- BaAu3Sn4 (space group P4/mmm): r2SCAN reflectance at 450 nm 57 %, reflectance at 550 nm 59 %, reflectance at 633 nm 63 %, reflectance at 650 nm 63 %
- Pt2Cu2P (space group Ccc2): r2SCAN reflectance at 450 nm 47 %, reflectance at 550 nm 47 %, reflectance at 633 nm 45 %, reflectance at 650 nm 45 %
- ordered Hf0.5Ti1.5BiAs (space group P3m1): r2SCAN reflectance at 450 nm 53 %, reflectance at 550 nm 48 %, reflectance at 633 nm 47 %, reflectance at 650 nm 48 %
- Mg2CuGe2 (space group C2/m): r2SCAN reflectance at 450 nm 60 %, reflectance at 550 nm 52 %, reflectance at 633 nm 49 %, reflectance at 650 nm 49 %
- Sr3Au2In (space group P4/mmm): r2SCAN reflectance at 450 nm 37 %, reflectance at 550 nm 51 %, reflectance at 633 nm 62 %, reflectance at 650 nm 62 %
- MoRh5Pt2 (space group Pbam): r2SCAN reflectance at 450 nm 75 %, reflectance at 550 nm 76 %, reflectance at 633 nm 77 %, reflectance at 650 nm 77 %
- LaNiIn (space group P-62m): r2SCAN reflectance at 450 nm 56 %, reflectance at 550 nm 52 %, reflectance at 633 nm 58 %, reflectance at 650 nm 59 %
- Nb3VRu4 (space group P4/mmm): r2SCAN reflectance at 450 nm 63 %, reflectance at 550 nm 60 %, reflectance at 633 nm 57 %, reflectance at 650 nm 57 %
- Sc10C3Sb4 (space group I4/mmm): r2SCAN reflectance at 450 nm 36 %, reflectance at 550 nm 31 %, reflectance at 633 nm 29 %, reflectance at 650 nm 29 %
- Ca2Ag2In (space group P4/mbm): r2SCAN reflectance at 450 nm 58 %, reflectance at 550 nm 66 %, reflectance at 633 nm 64 %, reflectance at 650 nm 66 %
- Pt4Ag (space group Immm): r2SCAN reflectance at 450 nm 66 %, reflectance at 550 nm 73 %, reflectance at 633 nm 74 %, reflectance at 650 nm 75 %
- La3Pt2Cu4 (space group C2/m): r2SCAN reflectance at 450 nm 49 %, reflectance at 550 nm 43 %, reflectance at 633 nm 42 %, reflectance at 650 nm 45 %